Compound, Space group, Case, Functional, Remark, Result
C3H9ISn, "P2_1/m, #11", at 4.5 GPa, rVV10, "doubtful: the cells may differ in a second way, such as a distortion that only some of them made, so their differences needn't come from the stated change; without LO-TO splitting", ω_max(Γ) 3137 cm^-1
InGaMgO4, "R3m, #160", -1.6% (0001) biaxial strain, r2SCAN, -, electron effective mass 0.27 m_0
Au4AgCuAl2, "R-3m, #166", shear strain of +4.5% between the [11-20] and [1-100] directions, r2SCAN, -, calculated band-gap energy 0.0 eV
Rb3SbBr6, "Fm-3m, #225", -, PET-OMat-S (machine-learned potential), -, formation energy per atom -1.4 eV atom⁻¹
Zr5AlC2, "P-6m2, #187", -, MN12-SX, -, DOS near EF (about ±0.2 eV) 0.273 states/eV per atom
Pb4HgTe5, "I4/mmm, #139", "+2% biaxial strain in (001), no Poisson relaxation", r2SCAN, -, total energy per atom referenced to zero strain 8.212 meV per atom; mean in-plane stress (negative in compression) 1.855 GPa
VCrGaC, "P3m1, #156", ordered P3m1 structure with 17% unlike-atom pairs, MACE-MPA-0 (machine-learned potential), -, formation energy per atom -0.4 eV atom⁻¹
NbCu2Co, "P4/mmm, #123", -, r2SCAN, -, formation energy per atom 0.2 eV atom⁻¹